DFT results

Q: What does HSE06 give for LuInOS (Cmme) (remark: without LO-TO splitting)?
A: The highest optical phonon frequency at Γ is 532 cm⁻¹.

Q: What does r²SCAN give for cubic ScCu$_{4}$In (F-43m) (+2.4% uniaxial strain along [001], other dimensions held) (remark: without LO-TO splitting)?
A: The highest optical phonon frequency at Γ is 290 cm⁻¹.

Task: estimate the GGA-PBEsol result for monoclinic PtAu$_{5}$ (C2/m) (at 12 GPa) (remark: without LO-TO splitting).
Answer: highest optical phonon frequency at Γ 189 cm⁻¹

Task: estimate the r2SCAN+D3(BJ)-ATM result for orthorhombic ordered In$_{0.25}$Al$_{0.75}$Sb (Pmm2) (remark: without LO-TO splitting).
Answer: highest optical phonon frequency at Γ 335 cm⁻¹

Task: estimate the GGA-PBEsol result for rhombohedral Sr$_{3}$Ca$_{3}$SnS$_{8}$ (R-3m) (-3% uniaxial strain along [11-20]) (remark: without LO-TO splitting).
Answer: highest optical phonon frequency at Γ 274 cm⁻¹

Task: estimate the r²SCAN result for ScPtPdIn (F-43m) (-3.6% biaxial strain in the (111) plane, other dimensions held) (remark: without LO-TO splitting).
Answer: highest optical phonon frequency at Γ 256 cm⁻¹

Q: What does GGA-PBEsol give for tetragonal ScCoFeGe$_{2}$ (I-4m2) (-2.25% biaxial strain in the (001) plane, other dimensions held) (remark: without LO-TO splitting)?
A: The highest optical phonon frequency at Γ is 366 cm⁻¹.

Task: estimate the LDA result for cubic titanium disulfide (-2.25% biaxial strain in the (110) plane) (remark: without LO-TO splitting).
Answer: highest optical phonon frequency at Γ 406 cm⁻¹

Q: What does HSE06+D3(BJ) give for HgGaBr4 (P-1) (on the lattice of HgGaCl4) (remark: without LO-TO splitting)?
A: The highest optical phonon frequency at Γ is 309 cm⁻¹.

Q: What does r²SCAN give for BaCaMg2 (P4/mmm) (on the lattice of BaSrMg2) (remark: without LO-TO splitting)?
A: The highest optical phonon frequency at Γ is 162 cm⁻¹.

Task: estimate the PET-OMAD-S (machine-learned potential) result for monoclinic ZrNbVN$_{3}$ (Cm) (remark: without LO-TO splitting).
Answer: highest optical phonon frequency at Γ 643 cm⁻¹

Q: What does optB88-vdW give for trigonal Ca$_{2}$SCl$_{2}$ (P-3m1) (remark: without LO-TO splitting)?
A: The highest optical phonon frequency at Γ is 295 cm⁻¹.

Task: estimate the GGA-PBEsol result for trigonal In$_{3}$Al$_{3}$Sb$_{2}$As$_{4}$ (P3m1) (-1% biaxial strain in the (11-20) plane) (remark: without LO-TO splitting).
Answer: highest optical phonon frequency at Γ 367 cm⁻¹

Task: estimate the GGA-PBEsol result for tetragonal BaPdSnSi$_{2}$ (I4mm) (+1.5% shear strain between [001] and [110]) (remark: without LO-TO splitting).
Answer: highest optical phonon frequency at Γ 279 cm⁻¹

Q: What does r²SCAN give for trigonal Cd$_{2}$Zn$_{4}$S$_{3}$Te$_{3}$ (P3m1) (remark: without LO-TO splitting)?
A: The highest optical phonon frequency at Γ is 325 cm⁻¹.

Q: What does HSE06 give for monoclinic LaYTa$_{2}$O$_{8}$ (C2) (remark: without LO-TO splitting)?
A: The highest optical phonon frequency at Γ is 823 cm⁻¹.